{"compound": "hexagonal GdHBrCl", "space_group": "P6̄m2", "method": "r²SCAN+rVV10", "nearest neighbours (Gd–H) [Å]": 2.21, "nearest neighbours (Gd–Cl) [Å]": 2.81, "nearest neighbours (Gd–Br) [Å]": 2.93}
{"compound": "Tutton's salt Tl₂Fe(SO₄)₂·6H₂O", "method": "r²SCAN+U", "nearest neighbours (H–O) [Å]": 0.98, "nearest neighbours (S–O) [Å]": 1.48, "nearest neighbours (Fe–O) [Å]": 2.07, "nearest neighbours (Tl–O) [Å]": 2.80}
{"compound": "K6TlBr8", "space_group": "P-31m", "method": "r²SCAN+rVV10", "nearest neighbours (Tl–Br) [Å]": 3.01, "nearest neighbours (K–Br) [Å]": 3.25}
{"compound": "CsMnZrS3", "space_group": "Cmcm", "method": "r²SCAN+rVV10", "nearest neighbours (Mn–S) [Å]": 2.32, "nearest neighbours (Zr–S) [Å]": 2.62, "nearest neighbours (Cs–S) [Å]": 3.45}
{"compound": "tetragonal LiZnRhF₆", "space_group": "P4₂nm", "method": "r2SCAN", "nearest neighbours (Rh–F) [Å]": 1.98, "nearest neighbours (Li–F) [Å]": 2.01, "nearest neighbours (Zn–F) [Å]": 2.01}
{"compound": "tetragonal Sr₂Pb₂ErCu₃O₈", "space_group": "P4/mmm", "method": "r2SCAN", "nearest neighbours (Cu–O) [Å]": 1.84, "nearest neighbours (Pb–O) [Å]": 2.16, "nearest neighbours (Er–O) [Å]": 2.37, "nearest neighbours (Sr–O) [Å]": 2.58}
{"compound": "rhombohedral Ba₂AlTeO₆", "space_group": "R3̄m", "method": "r2SCAN", "nearest neighbours (Al–O) [Å]": 1.81, "nearest neighbours (Te–O) [Å]": 1.92, "nearest neighbours (Ba–O) [Å]": 2.91}
{"compound": "monoclinic NiMn₄O₈", "space_group": "C2/m", "method": "r²SCAN+U", "nearest neighbours (Mn–O) [Å]": 1.90, "nearest neighbours (Ni–O) [Å]": 1.98}
{"compound": "trigonal AgNi₂Te₃", "space_group": "P3̄m1", "method": "r2SCAN", "nearest neighbours (Ni–Te) [Å]": 2.48, "nearest neighbours (Ag–Ni) [Å]": 2.74}
{"compound": "RbBaFe2Cl8", "space_group": "C2/m", "method": "r²SCAN+U+rVV10", "nearest neighbours (Fe–Cl) [Å]": 2.22, "nearest neighbours (Ba–Cl) [Å]": 3.11, "nearest neighbours (Rb–Cl) [Å]": 3.31}
{"compound": "Zr2Pt2AlBi", "space_group": "I-42d", "method": "r2SCAN", "nearest neighbours (Zr–Pt) [Å]": 2.65, "nearest neighbours (Pt–Al) [Å]": 2.68, "nearest neighbours (Pt–Bi) [Å]": 2.83}
{"compound": "tetragonal SrNi₄In₂", "space_group": "I4/mcm", "method": "r2SCAN", "nearest neighbours (Ni–Ni) [Å]": 2.39, "nearest neighbours (Ni–In) [Å]": 2.60, "nearest neighbours (Sr–Ni) [Å]": 3.26}
{"compound": "Y8IrAg2", "space_group": "C2/m", "method": "r2SCAN", "nearest neighbours (Y–Ag) [Å]": 2.87, "nearest neighbours (Y–Ir) [Å]": 2.89}
{"compound": "monoclinic Sc₄SiTe₃", "space_group": "P2/c", "method": "r2SCAN", "nearest neighbours (Sc–Si) [Å]": 2.63, "nearest neighbours (Sc–Te) [Å]": 2.89}
{"compound": "tetragonal Rb₂CaFeF₆", "space_group": "I4/mmm", "method": "r²SCAN+U", "nearest neighbours (Fe–F) [Å]": 2.01, "nearest neighbours (Ca–F) [Å]": 2.22, "nearest neighbours (Rb–F) [Å]": 3.04}
{"compound": "monoclinic Ca₃La₂UP₆", "space_group": "C2/m", "method": "r²SCAN+rVV10", "nearest neighbours (U–P) [Å]": 2.68, "nearest neighbours (Ca–P) [Å]": 2.90, "nearest neighbours (La–P) [Å]": 2.95}
{"compound": "orthorhombic RbTl₂VCl₅", "space_group": "Immm", "method": "r²SCAN+U+rVV10", "nearest neighbours (V–Cl) [Å]": 2.42, "nearest neighbours (Tl–Cl) [Å]": 3.10, "nearest neighbours (Rb–Cl) [Å]": 3.52}
{"compound": "monoclinic BaAgF₄", "space_group": "C2/c", "method": "r2SCAN", "nearest neighbours (Ag–F) [Å]": 2.07, "nearest neighbours (Ba–F) [Å]": 2.67}
{"compound": "Sc3ZnAl3", "space_group": "Imm2", "method": "r2SCAN", "nearest neighbours (Zn–Al) [Å]": 2.50, "nearest neighbours (Al–Al) [Å]": 2.60, "nearest neighbours (Sc–Al) [Å]": 2.93, "nearest neighbours (Sc–Zn) [Å]": 2.93}
{"compound": "tetragonal Cs₂TeI₂Br₄", "space_group": "I4/mmm", "method": "r²SCAN+rVV10", "nearest neighbours (Te–Br) [Å]": 2.72, "nearest neighbours (Te–I) [Å]": 2.93, "nearest neighbours (Cs–Br) [Å]": 3.94}
{"compound": "orthorhombic Nb₁₂AlSn₃", "space_group": "Pmmm", "method": "r2SCAN", "nearest neighbours (Nb–Nb) [Å]": 2.50, "nearest neighbours (Nb–Al) [Å]": 2.87, "nearest neighbours (Nb–Sn) [Å]": 2.95}
{"compound": "Y5Ga2Ge", "space_group": "I4/mcm", "method": "r2SCAN", "nearest neighbours (Ga–Ga) [Å]": 2.72, "nearest neighbours (Y–Ga) [Å]": 3.03, "nearest neighbours (Y–Ge) [Å]": 3.19}
{"compound": "ScPd5S", "space_group": "P4/mmm", "method": "r2SCAN", "nearest neighbours (Pd–S) [Å]": 2.48, "nearest neighbours (Pd–Pd) [Å]": 2.81, "nearest neighbours (Sc–Pd) [Å]": 2.81}
{"compound": "Pd2CuAu2", "space_group": "C2/m", "method": "r2SCAN", "nearest neighbours (Cu–Au) [Å]": 2.69, "nearest neighbours (Pd–Cu) [Å]": 2.69}